rev-vdW-DF2 run on pristine Mo(110), ordered monolayer of the alcohol C4H10O (R-OH → RO* + ½ H2, R = butyl), 3.58 molecules per nm², 1 per cell (remark: this kind of calculation missed its lab check) finished: height of the monolayer's topmost atom above that of the uncoated surface, excluding hydrogen atoms = 4.9 Å
rev-vdW-DF2 run on Zr(CH3)Cp adsorbed on Al-terminated D023-ZrAl3(110) finished: shortest Zr–Al bond length between adsorbate and surface = 2.83 Å, shortest C–Al bond length between adsorbate and surface = 2.15 Å, largest Zr-C bond length inside the adsorbate = 2.56 Å, d_max(C-C) within the adsorbate = 1.43 Å